HSE06 run on In3P2As (I-4m2) finished: configurational energy relative to the ordered P-4m2 structure containing 44% unlike pairs = 0.005 meV/atom